Calculated properties

Q: What does r²SCAN give for tetragonal PbSbTe2 in P4/mmm?
A: The crystallographic density Dx is 7.33 g cm⁻³, the E_coh is 2.67 eV atom⁻¹ and the DOS at EF is 0.571 per eV per atom.

Q: What does PBEsol, harmonic give for orthorhombic BaSiN2 in Cmce?
A: The lowest zone-centre optic phonon wavenumber calculated with PBEsol (negative when imaginary) is 74 1/cm, the ω_max(Γ) (PBEsol, no NAC) is 1060 1/cm, the PBEsol frequency of the softest cell-doubling mode (negative values denote imaginary modes) is 45 1/cm, the most negative imaginary-mode wavenumber calculated with the PBEsol functional (0 if none) is 0 1/cm, the upper edge of the PBEsol phonon spectrum is 1060 1/cm and the average phonon frequency (PBEsol) is 416 1/cm.